Computed values

Crystal	Method	Result
GaInSb<sub>2</sub> structure under an imposed strain of −1.9%	VASP (HSE06, coarse mesh)	radiative coefficient B 1.40 10⁻¹⁰ cm³/s; log10 of the direct electron Auger coefficient Cn -27.09 cm⁶/s; height of the lowest X or L valley 0.236 eV
InSb structure under an imposed strain of −0.4%	VASP (HSE06, coarse mesh)	radiative coefficient B 0.440 10⁻¹⁰ cm³/s; log10 of the direct hole Auger coefficient Cp -26.26 cm⁶/s; height of the lowest X or L valley 0.677 eV
GaIn<sub>3</sub>PSb<sub>3</sub> structure under an imposed strain of −2%	VASP (HSE06, coarse mesh)	radiative coefficient B 0.587 10⁻¹⁰ cm³/s; log10 of the direct hole Auger coefficient Cp -26.70 cm⁶/s; height of the lowest X or L valley 0.0182 eV
AlIn<sub>3</sub>Sb<sub>4</sub> structure under an imposed strain of −1.3%	VASP (mBJ)	radiative coefficient B 0.806 10⁻¹⁰ cm³/s; log10 of the direct electron Auger coefficient Cn -29.73 cm⁶/s; log10 of the direct hole Auger coefficient Cp -28.95 cm⁶/s; height of the lowest X or L valley 0.252 eV
GaIn<sub>3</sub>As<sub>3</sub>Sb structure under an imposed strain of −1%	VASP (HSE06, coarse mesh)	radiative coefficient B 0.279 10⁻¹⁰ cm³/s; log10 of the direct hole Auger coefficient Cp -26.23 cm⁶/s; height of the lowest X or L valley 0.519 eV